DFT results

compound, case, theory, remark, result
the reaction CCCH2CC(O)O* → CCH2CC(O)O* + C* on Ir(100), -, harmonic transition-state theory on r2SCAN+rVV10//rev-vdW-DF2, the same calculation in rev-vdW-DF2 missed its lab check on barriers, "log10(kf/s⁻¹) at 200 °C 4.8; log10(kf/s⁻¹) at 300 °C 6.2; log10(kf/s⁻¹) at 400 °C 7.3; log10 of the site-normalized backward rate constant in s⁻¹ at unit coverages, 300 °C 0.0"
the reaction Si(CH3)2* → SiCH3* + CH3* on Pt(111), -, harmonic transition-state theory on optB88-vdW//rev-vdW-DF2, the same calculation in rev-vdW-DF2 missed its lab check on barriers, "log10(kf/s⁻¹) at 200 °C 7.0; log10(kf/s⁻¹) at 300 °C 7.9; log10(kf/s⁻¹) at 400 °C 8.5; log10 of the site-normalized backward rate constant in s⁻¹ at unit coverages, 300 °C 4.1"
the reaction AlH(iPr-amd)* → Al(iPr-amd)* + H* on Al/Cu-terminated η2-CuAl(001) (axes b < c < a), "iPr-amd: N,N'-diisopropylacetamidinate", harmonic transition-state theory on r2SCAN+rVV10//rev-vdW-DF2, "the same calculation in rev-vdW-DF2 missed its lab check on barriers; the barrier may be far too high, as the path may not begin at the reactant's lowest pose", "log10(kf/s⁻¹) at 200 °C 4.0; log10(kf/s⁻¹) at 300 °C 6.1; log10(kf/s⁻¹) at 400 °C 7.6; log10 of the site-normalized backward rate constant in s⁻¹ at unit coverages, 300 °C 11.5"
the reaction Ni(cyclo[C(CHCH3)CHCHCHCH])(EtCp)* → Ni(EtCp)* + cyclo[C(CHCH3)CHCHCHCH]* on Al/Ni-terminated NiAl(110), -, harmonic transition-state theory on RPBE//rev-vdW-DF2, "an adsorbate's ring lies on the surface, and has nearly left its metal; no saddle, as the path falls straight to the products", log10(kf/s⁻¹) at 200 °C 11.7; log10(kf/s⁻¹) at 300 °C 12.0; log10(kf/s⁻¹) at 400 °C 12.2
reaction Mo(CH2CHCH2)Cp(CO)2* → Mo(CH2CHCH2)Cp(CO)* + CO* on Mo(321) precovered with 1.8 CH2CHCH2 per nm², supercell area of 1.67 nm², harmonic transition-state theory on RPBE//rev-vdW-DF2, "the layer rearranges into a higher form than its reference, and a lower one may exist; an adsorbate's ring lies on the surface, and has nearly left its metal; the search may have missed a lower arrangement of the layer; may be too fast, as any rise to the separated fragments isn't counted", log10(kf/s⁻¹) at 200 °C 9.7; log10(kf/s⁻¹) at 300 °C 10.3; log10(kf/s⁻¹) at 400 °C 10.7
CHCCH(O)CHCCH* + O* → CHCCHCH(O)CC* + OH* step on the (100) surface of Rh, -, harmonic transition-state theory on rev-vdW-DF2, this method missed its lab check on barriers, "base-10 logarithm of the per-site forward rate constant in s⁻¹ at 200 °C and unit coverages -2.2; base-10 logarithm of the per-site forward rate constant in s⁻¹ at 300 °C and unit coverages 0.4; base-10 logarithm of the per-site forward rate constant in s⁻¹ at 400 °C and unit coverages 2.2; log10 of the site-normalized backward rate constant in s⁻¹ at unit coverages, 300 °C 2.2"
reaction Hf(cyclo[CCHCHCHCH])CpCl2* → HfCpCl2* + cyclo[CCHCHCHCH]* on Hf/N-terminated HfN(100), -, harmonic transition-state theory on RPBE//rev-vdW-DF2, the saddle is mainly another motion than the bond's breaking, "log10(kf/s⁻¹) at 200 °C 3.0; log10(kf/s⁻¹) at 300 °C 4.7; log10(kf/s⁻¹) at 400 °C 5.9; log10 of the site-normalized backward rate constant in s⁻¹ at unit coverages, 300 °C 5.8"
IrF6* dissociation to IrF5* and F* on the Al/Ir-terminated IrAl(110) surface at a preadsorbed CH3 coverage of 6.8 nm⁻², supercell area of 1.02 nm², harmonic transition-state theory on r2SCAN+rVV10//rev-vdW-DF2, "the same calculation in rev-vdW-DF2 missed its lab check on clean surfaces' barriers; an adsorbed state may be short-lived; the saddle has no imaginary mode on a rigid slab; may be too fast, as any rise to the separated fragments isn't counted", log10(kf/s⁻¹) at 200 °C 12.4; log10(kf/s⁻¹) at 300 °C 12.6; log10(kf/s⁻¹) at 400 °C 12.6
reaction Hf(CH3O)(MeCp)2(CH3)* + H* → Hf(CH3O)(MeCp)(CH3)* + MeCpH* on Si-terminated HfSi(210) (axes b < c < a), MeCpH: 1-methylcyclopentadiene, harmonic transition-state theory on RPBE//rev-vdW-DF2, "the path may rise further; only an estimate, as no saddle converged", "base-10 logarithm of the per-site forward rate constant in s⁻¹ at 200 °C and unit coverages -2.3; base-10 logarithm of the per-site forward rate constant in s⁻¹ at 300 °C and unit coverages 0.5; base-10 logarithm of the per-site forward rate constant in s⁻¹ at 400 °C and unit coverages 2.5; log10 of the site-normalized backward rate constant in s⁻¹ at unit coverages, 300 °C -4.0"
reaction AlH(CH3)2* → AlH(CH3)* + CH3* on Al-terminated RuAl(100) precovered with 2.5 Me-amd per nm², "1.61 nm² cell, Me-amd: N,N'-dimethylacetamidinate", harmonic transition-state theory on rev-vdW-DF2, this method missed its lab check on clean surfaces' barriers, "log10(kf/s⁻¹) at 200 °C 3.4; log10(kf/s⁻¹) at 300 °C 5.1; log10(kf/s⁻¹) at 400 °C 6.4; log10 of the site-normalized backward rate constant in s⁻¹ at unit coverages, 300 °C 6.0; log10 of the reactive sticking coefficient at 300 °C, neglecting site blocking by the layer -0.2"
reaction Si3H8* + I* → SiH3SiH2SiH2* + HI* on Si-terminated TaSi2(10-12) precovered with 6.5 I per nm², supercell area of 1.53 nm², harmonic transition-state theory on rev-vdW-DF2, "this method missed its lab check on clean surfaces' barriers; the surface itself rearranges; an adsorbed state may be short-lived; it may split as it lands; the barrier may be too high, as the path starts above the reactants' lowest state; the layer rearranges into a higher form than its reference, and a lower one may exist; the search may have missed a lower arrangement of the layer; a lower path, on which other bonds change too, may exist", base-10 logarithm of the per-site forward rate constant in s⁻¹ at 200 °C and unit coverages -11.4; base-10 logarithm of the per-site forward rate constant in s⁻¹ at 300 °C and unit coverages -7.5; base-10 logarithm of the per-site forward rate constant in s⁻¹ at 400 °C and unit coverages -4.7
HCOOH* + Br* → HCOO* + HBr* step on the (110) surface of W, -, harmonic transition-state theory on r2SCAN+rVV10//rev-vdW-DF2, the same calculation in rev-vdW-DF2 missed its lab check on barriers, "base-10 logarithm of the per-site forward rate constant in s⁻¹ at 200 °C and unit coverages -2.0; base-10 logarithm of the per-site forward rate constant in s⁻¹ at 300 °C and unit coverages 0.8; base-10 logarithm of the per-site forward rate constant in s⁻¹ at 400 °C and unit coverages 2.7; log10 of the site-normalized backward rate constant in s⁻¹ at unit coverages, 300 °C 12.2"